## diamond cubic Si, substitutional In dopant neighboring a Si vacancy, charge -2, spin 1/2, about C2h symmetry, nucleus: Si with 3 Si at 2.34 to 2.38 Å and 1 In at 2.81 Å, 3.76 Å from the atom with the most spin, mean of 2 alike
DD-PBE0 on HSE06 geometries results
net spin on the atom (in its Voronoi cell): -0.004 electrons